phenol adsorbed on α-quartz SiO2(0001) with 9.7 geminal silanols per nm², molecularly adsorbed at 0.70 per nm² | HSE06-D3//r2SCAN+rVV10 (remark: the same calculation in r2SCAN+rVV10 missed its lab check) | adsorption energy, defined as E(adsorbate/surface) − E(surface) − E(free adsorbate) -0.71 eV
NO adsorbed on the fluorinated m-HfO2(-111) surface with a surface F density of 18.3 nm⁻², molecularly adsorbed at 0.76 per nm² | r2SCAN+rVV10 (remark: not checked against measurements; the surface is metastable, as it has a lower form) | adsorption energy, defined as E(adsorbate/surface) − E(surface) − E(free adsorbate) -0.45 eV
SiH2(NEt2)2 adsorbed on Si(100)-(2×1), with one H on each dimer atom, coverage 0.42 per nm², intact | r2SCAN+rVV10 (remark: not checked against measurements) | adsorption energy, defined as E(adsorbate/surface) − E(surface) − E(free adsorbate) -0.57 eV
GaMe adsorbed on hydroxylated α-Al2O3(0001), with 15.3 bridging OH per nm², molecularly adsorbed at 0.73 per nm² | r2SCAN+rVV10 (remark: not checked against measurements) | adsorption energy, defined as E(adsorbate/surface) − E(surface) − E(free adsorbate) -0.92 eV